Computed values

Calculations on an F atom (bonded to Mo, and to Hf of the surface) of intact adsorbed MoF6 on hydroxylated monoclinic HfO2(001), with 7.6 bridging OH per nm² (coverage 0.95 per nm²) with r2SCAN ΔSCF on r2SCAN+rVV10 geometries (remark: its lab check passed, but had no case like this; at best metastable, as a reacted form is lower) yield a core-level F 1s binding energy (from the vacuum level of the adsorbate-free surface, calibrated to one measured line) of 690.04 eV.
With r2SCAN ΔSCF on r2SCAN+rVV10 geometries, we obtain for an F atom (in F3W; bonded to W, and to Si of the surface) of the adsorbed product of the step WF5* → WF4* + F* (earlier: WF6 dissociates at its bond to F) on pristine (0001) facet of β-phase Si₃N₄ (coverage 0.67 × 10¹⁴ cm⁻²) (remark: its lab check passed, but had no case like this; the surface is metastable, as it has a lower form; the product may have lower forms) a core-level F 1s binding energy (from the vacuum level of the adsorbate-free surface, calibrated to one measured line) of 692.21 eV.
With HSE06 ΔSCF on r2SCAN+rVV10 geometries, we obtain for an F atom (bonded to 2 Ti of the surface) of reacted NF3 (split into NO (with O from the slab, with no bond to the surface) and 3 × F (on Ti)) on pristine anatase TiO₂(101) (coverage 0.86 × 10¹⁴ cm⁻²) (remark: its lab check passed, but had no case like this; other products may be lower) a core-level F 1s binding energy (from the vacuum level of the adsorbate-free surface, calibrated to one measured line) of 690.57 eV.